Crystal	System	Method	Remark	Fermi-referenced Rh 3d5/2 XPS binding energy calibrated to a single measured peak [eV]	Rh 3d5/2 binding energy shift relative to the substrate peak [eV]
clean Rh(111)	surface Rh atom (bonded to H and 9 Rh, and to Si of the adsorbate; 0.1 Å above the adsorbate-free surface's top heavy atom; one of 2 alike) beside reacted SiH3 (split into SiH (on Rh) and 2 × H (on Rh)), surface coverage 1.01 nm⁻²	RPBE ΔSCF on r2SCAN+rVV10 geometries	its lab check passed, but had no case like this; other products may be lower	307.02	-0.20